Calculated properties

[RPBE//r2SCAN+rVV10] clean Ge(111)-2×2 with adatoms, neutral S atom on Ge's site, 1.66 nm² cell (remark: r2SCAN+rVV10 missed its lab check): energy of segregation from the sixth to the first (top) atomic layer at a threefold site, negative when favourable = -1.87 eV, ΔE_seg from layer 6 to layer 3, negative when the atom prefers layer 3 = -1.16 eV